DFT results

At the PBEsol level, SrCa3Hg8 (Cm) shows a mean separation ⟨d⟩ between calcium and its 14 closest neighbors of 3.395 Å and a mean separation ⟨d⟩ between strontium and its 14 closest neighbors of 3.415 Å.